4H-SiC (P63mc), O on C's site next to interstitial H, 4H polytype, charge 0, spin 1/2, on the quasi-cubic site of C, about C1 symmetry by HSE06 (remark: this charge is never the stable one) -> net spin on all the C atoms 0.19 electrons, net spin on all the H atoms 0.09 electrons, net spin on all the O atoms 0.06 electrons, net spin on all the Si atoms 0.66 electrons